DFT results

formula & space group & functional & enthalpy of mixing ΔH_mix from the C2/m end members Pb5SSe4 and Pb5TeSe4 [meV per atom] \\
\hline
Pb10SSe8Te & P-1, No. 2 & PBEsol & 3.763 \\